Computed values

- the reactant complex of the gas-phase abstraction Ru(EtCp)(dmpd) + CH3 → Ru(cyclo[C(CHCH3)CHCHCHCH])(dmpd) + CH4, doublet; dmpd: 2,4-dimethylpentadienyl: r2SCAN-D4//ωB97X-D3(BJ) (remark: not checked against measurements) enthalpy at 298 K with respect to the infinitely separated reactants -0.9 kJ/mol
- unimolecular decomposition of ZnClI(g) to ZnCl(g) and I(g): CCSD(T)//ωB97X-D3(BJ) (remark: not checked against measurements) bond dissociation energy (BDE) at 0 K 3.30 eV
- OSG network (SiCOH) of composition Si27C18O45H54 with 1.5 silicon atoms per CH3 group, reaction Si-CH3 + CH3OH → Si-OCH3 + CH4 of one molecule with one Si-CH3 bond, activated complex formed at one 1.83 Å bond taken as typical, where the attacked silicon bonds to 3 O and 1 C and the departing carbon to 3 H and 1 Si, making angles of 108°, 111° and 113° with the bond: r2SCAN+rVV10 (remark: the glass is a bond-switching model) imaginary frequency (rest of the glass fixed) 1079 1/cm, distance of the departing carbon atom from the attacked silicon atom 2.12 Å, r(Si_attacked–O_molecule) 1.81 Å, separation between the incoming molecule's O and the transferred H 1.26 Å, distance d(C–H) between the leaving and transferred atoms 1.33 Å
- clean Cu(111) surface, reaction CoCp2 → C10H9Co* + H* (by C-H scission; CoCp2 = bis(cyclopentadienyl)cobalt) at a full inhibitor layer of aniline (bound by aniline → C6H6N* + ½ H2; 5.4 per nm²), 1.48 nm² supercell: r2SCAN+rVV10 (remark: not checked against measurements; a structure isn't fully relaxed; a surface atom is drawn up, over an unknown barrier; from a constrained structure, not a true saddle) transition-state energy relative to the separated reactants 2.48 eV, Ea from the adsorbed state 3.07 eV, ETS(inhibited) − ETS(uninhibited), each at its best site 2.61 eV